PET-OMat-S (machine-learned potential) gives monoclinic In2GaBAlSb5 (C2, No. 5) a bulk modulus B of 47 GPa.

rev-vdW-DF2 gives a neutral C-site vacancy (site 1 of 5) in monoclinic HfTa3WC5 (Cm, No. 8) (30 atoms/cell) an electronic density of states near the Fermi level (within about 0.4 eV) of 0.339 states/eV per atom.

SevenNet-0 (machine-learned potential) predicts that a (010)-oriented monoclinic Ta2VC3 surface (C2/c, No. 15) (slab thickness = 9.3 Å) has an E_surf of 2.7 J m⁻².

LDA gives a neutral C-on-Si antisite in Si2GeC (P-4m2) (32-atom cell) an electronic density of states near the Fermi level (within about 0.4 eV) of 0.172 states/eV per atom.

revPBE gives Zn at the Al position (next to 8 Al, 1 Nb and 3 Ta) in monoclinic TaNbAl6 (C2/m, No. 12) (on 1 of 18 sublattice sites) an electronic density of states near the Fermi level (within about 0.4 eV) of 0.209 states/eV per atom.

PBE gives a (10-10)-oriented trigonal Ca2PbF6 surface (P-3m1, No. 164) (slab thickness = 13.9 Å) an electron affinity of 1.9 eV.

PET-OMat-S (machine-learned potential) predicts that a (10-10)-oriented hexagonal Mn3Pt surface (P63/mmc, No. 194) (slab thickness = 8.9 Å) has an E_surf of 2.3 J m⁻².

vdW-DF-C09 predicts that a thin (001)-oriented layer of RbBr (thickness ≈ 10 Å, Ag substituted for the outermost Rb) has an electron affinity of 5.1 eV.

PBE gives LaPt2GeSi (Pmm2) an electronic density of states near the Fermi level (within about 0.2 eV) of 0.531 states/eV per atom.

PBE gives the (100) surface of RuO2 (P42/mnm) (11.2 Å film) an E_vac − E_F of 5.6 eV. As measured, RuO2 (P42/mnm) has a work function of 4.95 eV (uniformly oxidised above 600 C).

PBE predicts that a neutral P-site vacancy (next to 2 Al and 2 Ga) in monoclinic In2GaAl2P5 (Cm, No. 8) (30 atoms/cell) (remark: doubtful) has a total spin moment m_s of the cell of 0.331 μB and a maximum site-projected spin moment of 0.042 μB.

PBEsol+D3 gives a two-dimensional (2D) nanosheet of SnGe3S2Se6 a calculated band gap of 0.2 eV.

WC predicts that Ga at the Al position in tetragonal Ti2RuAl (P4/mmm, No. 123) (x_Ga = 25%) (remark: doubtful: the average over energy may be far from the value at the Fermi level itself, and can even change the other way) has an electronic density of states near the Fermi level (within about 0.4 eV) of 0.819 states/eV per atom.

PBE predicts that Mn at the Ti position in C14 Laves phase TiFe2 (x_Mn = 8.33%) (remark: doubtful) has a length of lattice vector a of 4.760 Å, a lattice constant c of 7.751 Å, an average distance from the dopant site to its 16 nearest neighbors of 2.801 Å and an atomic volume change ΔΩ/Ω_0 of -0.321 %.

WC predicts that a (100)-oriented tetragonal Al5P2As3 surface (I-4m2, No. 119) (slab thickness = 5.9 Å) has an ionization potential (IP) of 5.3 eV.

PBE gives a (110)-oriented chalcopyrite MgSiN2 surface (slab thickness = 6.5 Å) an ionization potential (IP) of 5.2 eV.

HSE06@PBE predicts that AlGaN2 (Cm) has a calculated band gap of 4.2 eV.

HSE06 gives Si at the Bi position in a sheet of Bi2Te3 (x_Si = 7.14%) a calculated largest energy gap near the Fermi level of 0.520 eV, a calculated energy gap between occupied and unoccupied states of 0.473 eV, a total spin moment m_s of the cell of 1 μB and a maximum site-projected spin moment of 0.163 μB.

PBEsol gives a thin (0001)-oriented layer of Cu3Sn (thickness t ≈ 8 Å) an E_vac − E_F of 4.5 eV.

PBE+D3(BJ) gives a two-dimensional (2D) nanosheet of hexagonal Cu2Bi2Al2S3Cl8 (P63/m, No. 176) (1L nanosheet) a CBM effective mass of 0.58 m_e.

PBEsol gives orthorhombic Y3In4AlN8 (C222, No. 21) a mean atomic volume of 13 A^3/atom.

rev-vdW-DF2 predicts that In at the Al position in ZnAl2O4 spinel (on 1 of 8 sublattice sites) (remark: doubtful: it includes the strain energy of another functional's geometry) has an energy of substitution of 4.9 eV.

optB86b-vdW predicts that a two-dimensional (2D) nanosheet of rhombohedral MoS2 (2 monolayers) has a calculated lowest direct band-gap energy E_dir of 1.705 eV.

HSE06 gives a two-dimensional (2D) nanosheet of hexagonal BN (P-6m2, No. 187) (2 monolayers) (remark: doubtful) an ionization potential (IP) of 6.7 eV.

MEAM (force field) gives cubic Si7C (P-43m, No. 215) a mean atomic volume of 18 A^3/atom.

PBE+D3(BJ) gives a neutral S interstitial in hexagonal InGaS2 (P-6m2, No. 187) (32 atoms/cell) a maximum host-atom displacement Δr_max of 0.796 Å.

r2SCAN predicts that tetragonal Pt2Si (remark: doubtful: it includes the strain energy of another functional's geometry) has a heat of formation of -0.7 eV atom⁻¹. Experimentally, Pt2Si (I4/mmm) has a formation enthalpy of -213.4 kJ/mol.

PBE gives PtPdSi4 (R-3m) an electronic density of states near the Fermi level (within about 0.2 eV) of 0.465 states/eV per atom.

PET-MAD-S 1.6 (machine-learned potential) predicts that rock-salt PbTe (Fm-3m) has a heat of formation of -0.5 eV atom⁻¹. As measured, it has a formation enthalpy of -70.7 kJ/mol (298 K).

LDA predicts that Sn substituting for Ti in Ti2ZrN3 (I4/mmm) (1 in 10) has an electronic density of states near the Fermi level (within about 0.4 eV) of 0.374 states/eV per atom.

optB88-vdW predicts that monoclinic WMo3S5Se3 (Pm, No. 6) has a heat of formation of -0.9 eV atom⁻¹.

PBEsol gives trigonal Ca6As3BrCl2 (P31m, No. 157) a volumetric mass density of 2.872 g/cc, an avg. NN distance r_NN of 2.818 Å, a length of lattice vector a of 7.491 Å, a lattice constant c of 7.330 Å, an average distance d_avg from Cl to the 4 nearest atoms of 2.919 Å and an average distance d_avg from Br to the 4 nearest atoms of 2.992 Å.